DFT results

- low-density amorphous InGaZnO4 (5.53 g/cm³), O atom (bonded to 1 In, 1 Ga and 1 Zn; 3.23 Å from the defect) at interstitial H (charge +1; as a hydroxyl; nearest metals Ga at 2.3 Å, Ga at 2.3 Å, Zn at 2.5 Å, In at 2.9 Å and In at 3.0 Å): HSE06 on r2SCAN geometries (remark: such values missed their lab check; a learned potential made the glass; includes a lasting rearrangement of the glass) C_Q(¹⁷O) 5.45 MHz